Calculated properties

compound & symmetry & method & CBM effective mass [mₑ] \\
\hline
TiAs$_2$O$_6$H$_2$ & P$\bar{3}$ & SCAN+rVV10 & 1.51 \\